ωB97M-V/SMD//B3LYP-D4 predicts that Si–O bond cleavage in Si(OH)3-OSiF3 (a cluster model of SiO2) by HF together with H3O⁺ in aqueous solution (explicit solvation by 3 extra waters, 1 molar etchant in preassociated form, associative channel) (remark: this method missed its lab check; the change with temperature is unreliable) has a Gibbs free energy barrier at 80 °C (largest rise from the reactants or any preceding minimum) of 58.4 kJ mol⁻¹ and a log10 of the Eyring rate constant per bond (s⁻¹) at 80 °C and 1 M preassociated etchant of 4.2.